Relaxed structures from a DFT study of Ge on Si's site at the 90° Shockley partial in Si (Fd-3m)

They can include metastable forms and reference structures, such as a clean host or a free molecule. Learned potentials proposed many of the starting structures, and made any amorphous part.

The defect in the dipole's cell (GeSi575), relaxed in r2SCAN:
576
Lattice="18.8433 -18.9121 -0.0004 21.0148 18.9121 -0.0003 0 0 15.3992" pbc="T T T"
Si 23.082 -12.991 0.045
Si 18.671 -12.201 0.042
Si 25.255 -12.158 0.035
Si 11.93 -9.847 0.035
Si 14.169 -9.046 0.001
Si 9.705 -5.786 0.049
Si 30.718 5.799 0.048
Si 26.255 9.06 0.001
Si 28.494 9.86 0.035
Si 15.168 12.17 0.037
Si 21.753 12.213 0.042
Si 17.342 13.003 0.045
Si 21.006 -16.151 0.106
Si 16.554 -15.347 0.097
Si 16.455 -12.987 0.051
Si 7.474 -6.653 0.054
Si 9.695 -3.37 0.069
Si 31.775 -2.885 0.13
Si 5.066 -2.747 0.112
Si 35.358 2.76 0.112
Si 8.647 2.897 0.128
Si 30.728 3.383 0.068
Si 4.339 3.568 0.104
Si 32.949 6.667 0.054
Si 23.968 13 0.051
Si 17.245 15.356 0.102
Si 23.87 15.36 0.097
Si 19.42 16.163 0.106
Si 37.945 -0.392 0.199
Si 2.48 0.404 0.199
Si 4.737 -0.391 0.265
Si 35.687 0.404 0.265
Si 31.333 -0.606 0.535
Si 9.09 0.619 0.534
Si 29.061 -0.61 1.416
Si 11.36 0.628 1.422
Si 15.745 -0.395 1.687
Si 22.417 -0.384 1.748
Si 18.007 0.396 1.748
Si 24.679 0.407 1.686
Si 26.37 -5.925 1.838
Si 26.424 -3.585 1.793
Si 13.149 -3.472 1.823
Si 19.901 -3.539 1.822
Si 28.63 -2.888 1.751
Si 15.45 -2.74 1.816
Si 22.137 -2.733 1.811
Si 18.287 2.745 1.811
Si 24.975 2.753 1.815
Si 11.776 2.909 1.782
Si 27.275 3.485 1.822
Si 13.991 3.595 1.799
Si 20.523 3.551 1.822
Si 14.054 5.933 1.839
Si 15.294 -9.837 1.931
Si 21.946 -9.843 1.916
Si 28.52 -9.8 1.861
Si 17.526 -9.053 1.917
Si 24.142 -9.037 1.904
Si 30.741 -6.797 1.853
Si 17.56 -6.69 1.874
Si 24.164 -6.693 1.862
Si 13.085 -5.853 1.879
Si 19.793 -5.899 1.864
Si 20.631 5.911 1.864
Si 27.339 5.866 1.879
Si 16.259 6.703 1.862
Si 22.864 6.702 1.874
Si 9.686 6.796 1.857
Si 16.281 9.048 1.905
Si 22.898 9.065 1.918
Si 11.906 9.801 1.859
Si 25.129 9.849 1.931
Si 18.477 9.855 1.917
Si 17.694 -16.141 2.03
Si 19.891 -15.348 2.023
Si 13.091 -13.014 1.985
Si 19.785 -12.992 1.973
Si 15.318 -12.207 1.97
Si 21.983 -12.198 1.963
Si 10.814 -9.023 1.961
Si 10.827 -6.618 1.962
Si 32.916 -5.98 1.968
Si 6.317 -5.885 1.985
Si 32.863 -3.647 2.039
Si 6.244 -3.512 2.024
Si 34.991 -2.757 2.036
Si 8.465 -2.648 2.031
Si 31.959 2.661 2.03
Si 5.437 2.769 2.039
Si 34.18 3.526 2.023
Si 7.566 3.66 2.041
Si 7.507 5.991 1.967
Si 29.597 6.631 1.962
Si 29.61 9.036 1.961
Si 18.441 12.209 1.964
Si 25.106 12.22 1.97
Si 20.638 13.005 1.973
Si 20.533 15.36 2.023
Si 22.73 16.153 2.03
Si 1.409 -0.399 2.118
Si 39.015 0.411 2.117
Si 34.62 -0.41 2.213
Si 5.804 0.422 2.213
Si 8.085 -0.311 2.393
Si 32.339 0.324 2.393
Si 12.374 -0.304 3.417
Si 28.05 0.315 3.417
Si 25.756 -0.394 3.586
Si 14.669 0.405 3.587
Ge 29.647 -3.755 3.726
Si 16.552 -3.538 3.747
Si 23.203 -3.528 3.74
Si 18.814 -2.749 3.743
Si 25.426 -2.737 3.715
Si 12.025 -2.646 3.74
Si 19.084 -0.398 3.679
Si 21.34 0.41 3.679
Si 14.998 2.749 3.715
Si 28.4 2.657 3.739
Si 21.61 2.761 3.743
Si 17.221 3.54 3.739
Si 23.872 3.55 3.746
Si 10.773 3.757 3.733
Si 18.638 -9.84 3.847
Si 25.222 -9.828 3.834
Si 27.419 -9.057 3.789
Si 20.853 -9.047 3.836
Si 14.198 -6.666 3.808
Si 20.885 -6.689 3.793
Si 27.419 -6.738 3.768
Si 29.643 -6.092 3.77
Si 16.453 -5.901 3.794
Si 23.1 -5.885 3.782
Si 17.324 5.896 3.782
Si 23.971 5.913 3.793
Si 10.78 6.062 3.77
Si 12.999 6.737 3.769
Si 19.539 6.701 3.793
Si 26.226 6.678 3.808
Si 13.002 9.057 3.789
Si 19.571 9.059 3.836
Si 15.198 9.834 3.835
Si 21.785 9.853 3.848
Si 16.554 -15.347 3.947
Si 16.456 -12.987 3.901
Si 23.081 -12.993 3.895
Si 18.671 -12.2 3.892
Si 25.253 -12.161 3.885
Si 11.93 -9.847 3.885
Si 14.169 -9.046 3.851
Si 7.474 -6.654 3.904
Si 9.705 -5.786 3.899
Si 9.695 -3.37 3.919
Si 30.729 3.382 3.919
Si 30.718 5.798 3.899
Si 32.949 6.666 3.904
Si 26.255 9.059 3.851
Si 28.494 9.86 3.885
Si 15.169 12.168 3.886
Si 21.753 12.213 3.892
Si 17.342 13.003 3.895
Si 23.968 13 3.901
Si 23.87 15.36 3.947
Si 21.005 -16.151 3.956
Si 31.804 -2.871 3.981
Si 5.066 -2.747 3.962
Si 37.945 -0.392 4.049
Si 2.479 0.404 4.049
Si 35.358 2.76 3.962
Si 8.647 2.897 3.978
Si 4.338 3.567 3.954
Si 17.242 15.356 3.954
Si 19.418 16.163 3.957
Si 4.737 -0.391 4.114
Si 35.687 0.404 4.114
Si 31.339 -0.602 4.387
Si 9.09 0.619 4.384
Si 29.065 -0.611 5.276
Si 11.36 0.628 5.272
Si 15.745 -0.395 5.536
Si 24.679 0.407 5.536
Si 22.417 -0.384 5.597
Si 18.007 0.396 5.598
Si 11.776 2.909 5.632
Si 13.991 3.595 5.649
Si 28.52 -9.8 5.712
Si 30.741 -6.796 5.711
Si 17.56 -6.69 5.723
Si 24.165 -6.692 5.712
Si 13.085 -5.853 5.729
Si 19.793 -5.899 5.713
Si 26.372 -5.924 5.689
Si 26.429 -3.584 5.65
Si 13.149 -3.472 5.672
Si 19.901 -3.539 5.672
Si 28.636 -2.883 5.655
Si 15.45 -2.74 5.665
Si 22.137 -2.733 5.661
Si 18.287 2.745 5.66
Si 24.975 2.752 5.665
Si 27.275 3.485 5.672
Si 20.523 3.552 5.672
Si 14.054 5.933 5.689
Si 20.631 5.911 5.713
Si 27.339 5.865 5.728
Si 16.259 6.703 5.712
Si 22.864 6.702 5.723
Si 9.686 6.796 5.707
Si 11.906 9.801 5.715
Si 13.092 -13.014 5.835
Si 19.786 -12.992 5.823
Si 15.318 -12.207 5.82
Si 21.983 -12.197 5.813
Si 15.295 -9.836 5.781
Si 21.947 -9.843 5.766
Si 17.526 -9.053 5.767
Si 10.814 -9.023 5.811
Si 24.143 -9.036 5.754
Si 10.827 -6.618 5.812
Si 32.917 -5.982 5.816
Si 6.317 -5.885 5.835
Si 7.507 5.991 5.816
Si 29.597 6.631 5.811
Si 16.281 9.048 5.755
Si 29.61 9.036 5.811
Si 22.898 9.065 5.767
Si 25.129 9.849 5.78
Si 18.477 9.855 5.766
Si 18.441 12.209 5.814
Si 25.106 12.22 5.82
Si 20.638 13.005 5.823
Si 17.694 -16.141 5.88
Si 19.891 -15.348 5.873
Si 32.863 -3.649 5.894
Si 6.244 -3.512 5.874
Si 34.991 -2.757 5.892
Si 8.465 -2.648 5.881
Si 31.959 2.663 5.882
Si 5.437 2.769 5.889
Si 34.181 3.527 5.874
Si 7.566 3.66 5.891
Si 20.533 15.36 5.873
Si 22.73 16.153 5.88
Si 1.409 -0.399 5.968
Si 39.015 0.411 5.967
Si 34.621 -0.41 6.064
Si 5.804 0.422 6.063
Si 8.085 -0.31 6.243
Si 32.342 0.328 6.246
Si 12.374 -0.304 7.267
Si 28.049 0.321 7.268
Si 25.756 -0.394 7.436
Si 14.669 0.405 7.436
Si 19.084 -0.398 7.529
Si 21.34 0.41 7.528
Si 27.422 -9.05 7.639
Si 20.885 -6.689 7.643
Si 27.425 -6.729 7.619
Si 29.644 -6.052 7.619
Si 16.453 -5.901 7.643
Si 23.099 -5.885 7.632
Si 29.651 -3.746 7.587
Si 16.552 -3.538 7.596
Si 23.201 -3.528 7.591
Si 18.814 -2.749 7.593
Si 25.422 -2.738 7.566
Si 12.025 -2.646 7.589
Si 14.998 2.749 7.565
Si 28.399 2.661 7.591
Si 21.61 2.761 7.593
Si 17.221 3.54 7.589
Si 23.872 3.55 7.596
Si 10.773 3.757 7.583
Si 17.325 5.897 7.632
Si 23.971 5.913 7.643
Si 10.78 6.062 7.621
Si 12.999 6.737 7.62
Si 19.539 6.701 7.643
Si 13.003 9.056 7.641
Si 23.082 -12.991 7.745
Si 18.671 -12.2 7.742
Si 25.255 -12.158 7.735
Si 11.93 -9.846 7.735
Si 18.638 -9.84 7.697
Si 25.225 -9.824 7.684
Si 14.169 -9.046 7.701
Si 20.853 -9.047 7.686
Si 14.198 -6.666 7.658
Si 9.705 -5.786 7.749
Si 30.718 5.8 7.749
Si 26.225 6.679 7.658
Si 19.571 9.059 7.686
Si 26.255 9.06 7.701
Si 15.199 9.835 7.685
Si 21.785 9.853 7.697
Si 28.494 9.86 7.734
Si 15.169 12.169 7.736
Si 21.753 12.213 7.742
Si 17.342 13.003 7.745
Si 21.006 -16.151 7.806
Si 16.555 -15.347 7.797
Si 16.456 -12.987 7.751
Si 7.475 -6.653 7.754
Si 9.695 -3.37 7.769
Si 31.778 -2.884 7.828
Si 5.066 -2.747 7.812
Si 35.358 2.76 7.812
Si 8.647 2.897 7.828
Si 30.728 3.385 7.77
Si 4.339 3.569 7.804
Si 32.949 6.667 7.754
Si 23.968 13 7.751
Si 17.245 15.356 7.806
Si 23.87 15.36 7.797
Si 19.42 16.163 7.807
Si 37.945 -0.391 7.899
Si 2.48 0.404 7.899
Si 4.737 -0.391 7.964
Si 35.688 0.404 7.965
Si 31.335 -0.606 8.234
Si 9.09 0.619 8.234
Si 29.064 -0.616 9.121
Si 11.36 0.628 9.121
Si 15.745 -0.396 9.386
Si 22.416 -0.384 9.447
Si 18.007 0.396 9.447
Si 24.679 0.407 9.385
Si 26.37 -5.923 9.538
Si 26.433 -3.584 9.497
Si 13.148 -3.472 9.522
Si 19.9 -3.539 9.522
Si 28.648 -2.898 9.483
Si 15.449 -2.741 9.515
Si 22.135 -2.733 9.511
Si 18.287 2.745 9.51
Si 24.974 2.753 9.515
Si 11.777 2.909 9.482
Si 27.274 3.488 9.523
Si 13.992 3.595 9.499
Si 20.523 3.552 9.522
Si 14.054 5.933 9.54
Si 15.294 -9.837 9.63
Si 21.947 -9.843 9.616
Si 28.52 -9.798 9.561
Si 17.526 -9.053 9.617
Si 24.143 -9.036 9.604
Si 30.738 -6.787 9.556
Si 17.56 -6.69 9.573
Si 24.165 -6.692 9.562
Si 13.085 -5.853 9.579
Si 19.792 -5.899 9.563
Si 20.631 5.911 9.563
Si 27.338 5.867 9.579
Si 16.259 6.704 9.562
Si 22.864 6.702 9.573
Si 9.686 6.798 9.557
Si 16.282 9.048 9.605
Si 22.898 9.066 9.617
Si 11.904 9.808 9.562
Si 25.129 9.85 9.63
Si 18.477 9.855 9.616
Si 17.694 -16.141 9.73
Si 19.891 -15.348 9.723
Si 13.091 -13.015 9.685
Si 19.786 -12.992 9.673
Si 15.318 -12.207 9.67
Si 21.983 -12.197 9.663
Si 10.814 -9.023 9.661
Si 10.827 -6.618 9.661
Si 32.917 -5.981 9.666
Si 6.318 -5.885 9.684
Si 32.858 -3.649 9.741
Si 6.244 -3.512 9.723
Si 34.987 -2.757 9.739
Si 8.465 -2.648 9.731
Si 31.959 2.661 9.731
Si 5.438 2.769 9.739
Si 34.18 3.525 9.723
Si 7.567 3.661 9.74
Si 7.507 5.992 9.666
Si 29.596 6.632 9.662
Si 29.61 9.037 9.661
Si 18.441 12.209 9.664
Si 25.106 12.22 9.67
Si 20.638 13.005 9.673
Si 20.534 15.36 9.724
Si 22.731 16.153 9.73
Si 1.409 -0.398 9.818
Si 39.016 0.411 9.817
Si 34.62 -0.41 9.913
Si 5.805 0.422 9.913
Si 8.085 -0.31 10.093
Si 32.339 0.323 10.094
Si 12.374 -0.304 11.116
Si 28.049 0.317 11.115
Si 25.755 -0.394 11.285
Si 14.669 0.405 11.286
Si 29.651 -3.746 11.431
Si 16.551 -3.538 11.446
Si 23.202 -3.528 11.439
Si 18.812 -2.749 11.443
Si 25.425 -2.738 11.413
Si 12.025 -2.646 11.439
Si 19.083 -0.398 11.379
Si 21.339 0.411 11.378
Si 14.999 2.748 11.415
Si 28.399 2.659 11.438
Si 21.609 2.762 11.443
Si 17.221 3.54 11.439
Si 23.871 3.551 11.446
Si 10.773 3.757 11.432
Si 18.638 -9.84 11.547
Si 25.226 -9.824 11.534
Si 20.853 -9.047 11.535
Si 27.422 -9.049 11.488
Si 14.198 -6.666 11.508
Si 20.885 -6.689 11.493
Si 27.426 -6.728 11.468
Si 29.645 -6.052 11.47
Si 16.452 -5.901 11.493
Si 23.099 -5.885 11.481
Si 17.325 5.896 11.482
Si 23.971 5.913 11.493
Si 10.78 6.062 11.47
Si 12.999 6.739 11.468
Si 19.539 6.701 11.493
Si 26.225 6.68 11.508
Si 13.002 9.06 11.489
Si 19.571 9.059 11.536
Si 15.199 9.835 11.535
Si 21.786 9.853 11.547
Si 16.555 -15.347 11.647
Si 16.455 -12.987 11.601
Si 23.082 -12.991 11.594
Si 18.671 -12.2 11.591
Si 25.255 -12.158 11.585
Si 11.93 -9.847 11.585
Si 14.169 -9.046 11.551
Si 7.474 -6.653 11.604
Si 9.705 -5.786 11.598
Si 9.695 -3.37 11.619
Si 30.728 3.383 11.619
Si 30.718 5.799 11.598
Si 32.949 6.666 11.604
Si 26.255 9.061 11.551
Si 28.494 9.86 11.584
Si 15.169 12.17 11.586
Si 21.753 12.213 11.592
Si 17.341 13.003 11.595
Si 23.968 13 11.601
Si 23.871 15.36 11.647
Si 21.006 -16.151 11.656
Si 31.777 -2.885 11.679
Si 5.067 -2.747 11.662
Si 37.944 -0.392 11.748
Si 2.48 0.404 11.749
Si 35.358 2.759 11.661
Si 8.647 2.897 11.678
Si 4.339 3.569 11.653
Si 17.242 15.356 11.654
Si 19.418 16.163 11.656
Si 4.738 -0.391 11.814
Si 35.687 0.404 11.814
Si 31.334 -0.607 12.084
Si 9.09 0.619 12.083
Si 29.063 -0.616 12.97
Si 11.36 0.628 12.971
Si 15.745 -0.396 13.236
Si 24.678 0.408 13.235
Si 26.432 -3.584 13.347
Si 28.647 -2.898 13.326
Si 22.415 -0.384 13.297
Si 18.007 0.396 13.298
Si 11.777 2.91 13.331
Si 13.992 3.595 13.348
Si 28.52 -9.798 13.411
Si 30.738 -6.788 13.407
Si 17.559 -6.69 13.423
Si 24.164 -6.692 13.411
Si 13.085 -5.853 13.429
Si 19.792 -5.899 13.413
Si 26.37 -5.923 13.388
Si 13.149 -3.472 13.372
Si 19.899 -3.54 13.371
Si 15.449 -2.741 13.365
Si 22.134 -2.733 13.359
Si 18.287 2.745 13.36
Si 24.974 2.753 13.364
Si 27.274 3.487 13.37
Si 20.523 3.552 13.372
Si 14.054 5.932 13.388
Si 20.631 5.911 13.413
Si 27.338 5.867 13.428
Si 16.259 6.704 13.412
Si 22.864 6.702 13.423
Si 9.686 6.798 13.407
Si 11.904 9.808 13.411
Si 13.091 -13.015 13.534
Si 19.786 -12.992 13.522
Si 15.318 -12.207 13.52
Si 21.983 -12.197 13.513
Si 15.294 -9.837 13.48
Si 21.947 -9.843 13.466
Si 17.526 -9.053 13.467
Si 10.814 -9.023 13.51
Si 24.143 -9.036 13.454
Si 10.827 -6.618 13.511
Si 32.916 -5.98 13.517
Si 6.318 -5.884 13.534
Si 7.507 5.992 13.516
Si 29.596 6.632 13.511
Si 16.282 9.048 13.455
Si 29.61 9.037 13.51
Si 22.898 9.066 13.467
Si 25.129 9.85 13.48
Si 18.477 9.855 13.466
Si 18.441 12.209 13.513
Si 25.106 12.221 13.52
Si 20.638 13.005 13.523
Si 17.694 -16.141 13.579
Si 19.891 -15.348 13.572
Si 32.857 -3.649 13.592
Si 6.244 -3.512 13.573
Si 34.987 -2.757 13.589
Si 8.465 -2.648 13.58
Si 31.959 2.661 13.58
Si 5.438 2.769 13.589
Si 34.18 3.525 13.573
Si 7.567 3.661 13.59
Si 20.534 15.36 13.572
Si 22.731 16.153 13.579
Si 1.409 -0.399 13.667
Si 39.015 0.411 13.667
Si 34.619 -0.41 13.763
Si 5.805 0.422 13.763
Si 8.085 -0.31 13.943
Si 32.339 0.323 13.943
Si 12.374 -0.304 14.966
Si 28.047 0.321 14.962
Si 25.754 -0.393 15.135
Si 14.669 0.405 15.136
Si 19.084 -0.398 15.229
Si 21.34 0.41 15.228
Si 27.422 -9.05 15.338
Si 20.885 -6.689 15.343
Si 27.425 -6.73 15.317
Si 29.643 -6.053 15.32
Si 16.453 -5.901 15.343
Si 23.099 -5.885 15.331
Si 29.65 -3.747 15.272
Si 16.552 -3.538 15.296
Si 23.199 -3.528 15.286
Si 18.814 -2.749 15.293
Si 25.42 -2.737 15.26
Si 12.025 -2.646 15.289
Si 14.998 2.749 15.265
Si 28.398 2.661 15.286
Si 21.61 2.761 15.293
Si 17.221 3.54 15.289
Si 23.872 3.55 15.296
Si 10.773 3.757 15.282
Si 17.324 5.897 15.332
Si 23.971 5.913 15.343
Si 10.78 6.062 15.319
Si 13 6.736 15.317
Si 19.539 6.701 15.343
Si 13.004 9.055 15.336
Si 18.638 -9.84 15.397
Si 25.225 -9.824 15.384
Si 20.853 -9.047 15.385
Si 14.198 -6.666 15.358
Si 26.225 6.679 15.358
Si 19.571 9.059 15.386
Si 15.199 9.835 15.384
Si 21.785 9.853 15.397
